Calculated properties

We ran DFT-PBEsol on a (110)-oriented slab of intermetallic MgAg2Cu (~11 Å thick, outermost Ag replaced by Cd) and found that its nearest-neighbor distance averaged over all atoms is 2.691 angstrom, its z_max − z_min of the atomic positions is 9.411 angstrom and its minimum distance d_min from a substitution site to any atom in the rest of the slab is 2.694 angstrom.
When intermetallic ZrPd3 (space group I4/mmm) is calculated with EAM (force field), the bulk elastic modulus is 160 GPa.
We ran DFT-PBEsol on a neutral S vacancy (site 2 of 3) in Zn2SSe (space group Pm) (24-atom cell, from the pure elements) and found that its energy of formation is 3.8 eV.
When ZnSnP2 (zinc tin phosphide) (space group Fdd2) is calculated with DFT-PBEsol, the average volume per atom is 22 Å³/atom.
We ran DFT-HSE06 on a (311)-oriented slab of intermetallic PtAl2 (~7 Å thick, outermost Al replaced by In) and found that its WF is 4.3 eV.
When a neutral Ar interstitial in Y2Pt4Ge3Si (space group P-4m2) (30-atom cell) is calculated with DFT-r2SCAN, the electronic DOS in a window of about ±0.4 eV centered on the Fermi energy is 0.321 states/eV per atom.
We ran DFT-HSE06 on the (110) surface of V4W3Cr (space group P4/mmm) (4.3 Å film) (remark: doubtful: it includes the strain energy of another functional's geometry) and found that its surface formation energy is 3.3 J/m².
When the neutral antimony self-interstitial in Bi4Sb2SeTe8 (space group P3m1) (45-atom simulation cell, with respect to the elemental phases) is calculated with DFT (LDA) (remark: doubtful: it includes the strain energy of another functional's geometry), the energy of formation is 1.3 eV.